When Al5P3As2 (space group I-4m2) ((110) plane strained biaxially by -0.75%) is calculated with DFT-PBEsol, the volume is 21.2 Å³ per atom.
We ran PET-OMat-S (machine-learned potential) on SrLiMnAs2 (space group I-4m2) and found that its volume is 21.0 Å³ per atom.